Compound  Symmetry  Theory  E_above_hull [meV per atom]  Crystal density [g/cm3]
NiSe2O5  #15  r2SCAN+U+rVV10  63  4.75